Calculations on a single titanium adatom on a free-standing 2H-MoS$_2$ monolayer compressed biaxially by 2% with rev-vdW-DF2 (remark: the same atoms are lower as another defect; such values missed their lab check) yield an ε(+1/0) − E$_v$ of 0.92 eV, an E$_c$ − ε(+1/0) of 0.89 eV, an ε(+1/0) vs. vacuum of -5.15 eV, an ε(0/-1) − E$_v$ of 1.88 eV, an E$_c$ − ε(0/-1) of -0.07 eV and an ε(0/-1) vs. vacuum of -4.19 eV.
Calculations on aqueous-phase Si–N bond cleavage by H2O in the silicon nitride model cluster SiF$_3$-NHSiF$_3$ (+3 explicit H2O, pure H2O, associative) with LC-ωPBE-D3(BJ)/SMD//B3LYP-D4 (remark: this method missed its lab check; ωB97M-V's Si-N barriers are far below those from measured etch rates) yield a Δ‡G at 25 °C (greatest increase from the reactants or any preceding local minimum) of 32.1 kJ/mol and a log10 k (Eyring, per bond, k in s⁻¹, 25 °C, pure water) of 7.2.